DFT results

1T-HfS2 [P-3m1], interstitial Si | HSE06 (remark: the guest may have taken a host atom's site; this charge state isn't settled) | nearest-neighbour Si–S distance, charge state +4: 2.13 Å | nearest-neighbour Si–S distance, charge state +2: 2.22 Å
zinc-blende CdS [F-43m], Si on S's site | HSE06 | nearest-neighbour Si–S distance, charge state +4: 2.19 Å | displacement of Si from the lattice site in charge state +4: 2.48 Å | nearest-neighbour Si–S distance, charge state +2: 2.19 Å | displacement of Si from the lattice site in charge state +2: 2.63 Å | nearest-neighbour Si–S distance, charge state 0: 2.29 Å | displacement of Si from the lattice site in charge state 0: 0.84 Å
2H-S2W, silicon-on-tungsten substitution (Si_{W}) | DD-RSH-CAM | nearest-neighbour Si–S distance, charge state 0: 2.20 Å | displacement of Si from the lattice site in charge state 0: 0.54 Å | nearest-neighbour Si–S distance, charge state -1: 2.30 Å | displacement of Si from the lattice site in charge state -1: 0.04 Å | nearest-neighbour Si–S distance, charge state -2: 2.30 Å | displacement of Si from the lattice site in charge state -2: 0.02 Å
2H-MoS2, silicon interstitial defect (Si_{i}) | HSE06 | nearest-neighbour Si–S distance, charge state -2: 1.93 Å